## Ti3W2Al (P4/mmm)
BEEF-vdW results
average volume per atom: 16.2 Å3/atom

## AuAl (P6̄m2), (1,1) superlattice
DFT-r2SCAN results
average DOS within approximately ±0.4 eV of the Fermi level: 0.302 states/eV per atom
orientationally averaged unscreened plasma frequency: 8.068 eV
basal-plane Drude plasma energy ħω_p: 7.895 eV
ω_p ∥ c: 8.403 eV
direction-averaged ρλ: 9.612 10⁻¹⁶ Ω m²
product of resistivity and electron mean free path in the ab plane: 10.14 10⁻¹⁶ Ω m²

## GaAlSe3 (R3c)
DFT-HSE06 results
theoretical minimum direct energy gap: 1.100 eV

## InNiPdMg (F4̄3m)
BLYP results
formation energy per atom: -0.40 eV per atom

## Al₇Sb (P6̄m2)
MACE-MPA-0 (machine-learned potential) results
C44: 4.92 GPa
Poisson's ratio ν_H in the Hill approximation: 0.426
longitudinal wave velocity of the polycrystalline aggregate: 4.796 km s⁻¹
polycrystalline shear wave velocity: 1.723 km s⁻¹
Debye temperature from elastic constants: 221.4 K

## Mg2Pt6C (Fm-3m)
DFT-r2SCAN results
crystallographic density D_x: 15.60 g/cm^3
mean nearest-neighbour distance: 2.234 angstrom
lattice constant a: 8.063 angstrom
mean first-shell distance ⟨R⟩ for the Pt site: 2.058 angstrom

## Ru₂Ni (P3̄m1), lattice fixed to that of NiCu₂
r2SCAN+rVV10 results
product of resistivity and electron mean free path in the ab plane: 3.547 10⁻¹⁶ Ω m²
ρ × λ parallel to the c axis: 4.530 10⁻¹⁶ Ω m²

## ordered W₁.₅Mo₁.₅Ru (P4̄m2)
DFT-PBEsol results
remark: without LO-TO splitting
maximum zone-center phonon frequency (no LO-TO splitting): 265 cm⁻¹

## AgMg₂Sb (Fm3̄m)
DFT-PBEsol results
longitudinal wave velocity of the polycrystalline aggregate: 3.949 km s⁻¹
polycrystalline shear wave velocity: 1.976 km s⁻¹
Debye temperature from elastic constants: 239.6 K

## ruthenium monoboride (RuB) (P6̄m2)
PET-OMAD-S (machine-learned potential) results
formation energy per atom: -0.37 eV per atom

## ordered Si₁.₇₅Ge₁.₂₅P₄ (P1)
N12 results
formation energy per atom: 0.04 eV per atom

## SbInSe₃ (R3c)
DFT-PBEsol results
Debye temperature from elastic constants: 124.9 K